Compound; Functional; Remark; Oxygen coverage [ML]
oxygen on Ni(111), after 30 L of O2 at 400 K; kinetic Monte Carlo on the mean of r²SCAN and BEEF-vdW; a bulk oxide is more stable; 0.41
oxygen on a monolayer of Pt on Ir(111), after 1 L of O2 at 450 K; kinetic Monte Carlo on r²SCAN (VASP); -; 0.00
oxygen on a monolayer of Pt on Ru(0001), after 1000 L of O2 at 450 K; kinetic Monte Carlo on BEEF-vdW (VASP); -; 0.00
O adsorbed on monolayer Mo on W(110) after exposure to 3 L of O₂ at 350 K; kinetic Monte Carlo on r²SCAN (VASP); -; 0.09
oxygen on Rh(111), after 10 L of O2 at 450 K; kinetic Monte Carlo on r²SCAN (VASP); -; 0.24
O adsorbed on monolayer Rh on Pt(111) after exposure to 300 L of O₂ at 600 K; kinetic Monte Carlo on BEEF-vdW (VASP, hop ceiling: 10); -; 0.77
O adsorbed on monolayer Rh on Ru(0001) after exposure to 10 L of O₂ at 450 K; kinetic Monte Carlo on the mean of r²SCAN and BEEF-vdW; -; 0.33
O adsorbed on monolayer Pd on Pt(111) after exposure to 30 L of O₂ at 200 K; kinetic Monte Carlo on r²SCAN (VASP); -; 0.21
oxygen on Os(0001), after 30 L of O2 at 200 K; kinetic Monte Carlo on the mean of r²SCAN and BEEF-vdW; -; 0.68
ruthenium (0001) surface with adsorbed O from an O₂ exposure of 1000 × 10⁻⁶ Torr·s at 250 K; kinetic Monte Carlo on BEEF-vdW (VASP); -; 0.80